Computed values

Calculations on Z phase (CrNbN) (biaxial ε∥ = -1%, (001) plane) with r2SCAN yield a calculated VBM–CBM gap of 0.0 eV.

With PBEsol, we obtain for monoclinic Pb2Si3C5 [No. 8] a calculated VBM–CBM gap of 0.8 eV.